- polar orthorhombic (Pca21) Hf₀.₅Zr₀.₅O₂ with Mg on 3.12% of the cation sites and compensating vacancies on 1.56% of the O sites, biaxially strained (0%) (001) film, single Zr₁₆Hf₁₅MgO₆₃ SQS, coherent polarization reversal through the tetragonal structure: HSE06 on r2SCAN+rVV10 geometries (remark: not checked against measurements) polarisation switching barrier 48.6 meV per formula unit
- polar orthorhombic (Pca21) Hf0.5Zr0.5O2 with Y on 12.5% of the cation sites and Ta on 12.5% of the cation sites, stress-free, one quasi-random Hf12Zr12Y4Ta4O64 cell, uniform polarization reversal through the tetragonal structure: DFT-r2SCAN (remark: not checked against measurements) polarisation switching barrier 39.2 meV per formula unit, energy offset of the reversed-polarization state from the starting state, without dopant migration -3.5 meV per formula unit, spontaneous polarisation along c, taken as half the switched charge 50.2 μC/cm2
- polar orthorhombic (Pca21) HfO2 with Mg on 3.12% of the cation sites and compensating vacancies on 1.56% of the O sites, (111) film at -1% biaxial strain, one quasi-random Hf31MgO63 cell, lowest unconstrained path found for polarization reversal in 32 formula units: HSE06 on r2SCAN+rVV10 geometries (remark: not checked against measurements) polarisation switching barrier 28.9 meV per formula unit
- polar orthorhombic (Pca21) HfO2 with Ba on 3.12% of the cation sites and compensating vacancies on 1.56% of the O sites, (001) film at +2% biaxial strain, one quasi-random Hf31BaO63 cell, uniform polarization reversal with the polar and spacer layers swapping roles: DFT (LDA) (remark: not checked against measurements) polarisation switching barrier 30.4 meV per formula unit, energy offset of the reversed-polarization state from the starting state, without dopant migration 21.4 meV per formula unit, spontaneous polarisation along c, taken as half the switched charge 46.0 μC/cm2
- polar orthorhombic (Pca21) HfO2 with Gd on 12.5% of the cation sites, Ge on 6.25% of the cation sites and compensating vacancies on 3.12% of the O sites, stress-free, one quasi-random Hf26Gd4Ge2O62 cell, uniform polarization reversal with oxygen crossing the cation planes, through Pbcm: DFT (LDA) (remark: not checked against measurements; includes an atom's hop to another site) polarisation switching barrier 168.9 meV per formula unit, energy offset of the reversed-polarization state from the starting state, without dopant migration 11.5 meV per formula unit, spontaneous polarisation along c, taken as half the switched charge 75.3 μC/cm2
- Gd/F co-substituted polar orthorhombic ZrO₂, Gd at 3.12% of the cation sublattice and F at 1.56% of the anion sublattice, stress-free, one Zr₃₁GdO₆₃F SQS, homogeneous ferroelectric reversal along the tetragonal-mediated path: r2SCAN+rVV10 (remark: not checked against measurements) polarisation switching barrier 40.7 meV per formula unit, energy offset of the reversed-polarization state from the starting state, without dopant migration 2.9 meV per formula unit, spontaneous polarisation along c, taken as half the switched charge 51.7 μC/cm2
- w-Al₀.₆₇Sc₀.₃₃N:La with La at 8.33% of cation sites, (0001) film, +1% biaxial strain, one Al₂₈Sc₁₆La₄N₄₈ SQS, lowest-barrier unconstrained switching path found, 48 f.u.: r2SCAN+rVV10 (remark: not checked against measurements) polarisation switching barrier 58.8 meV per formula unit
- wurtzite ZnO with Mg on 66.7% of the cation sites, (0001) film at 0% biaxial strain, one quasi-random Mg32Zn16O48 cell, uniform polarization reversal through the layered hexagonal structure: DFT-r2SCAN (remark: not checked against measurements) polarisation switching barrier 144.3 meV per formula unit, energy offset of the reversed-polarization state from the starting state, without dopant migration -0.2 meV per formula unit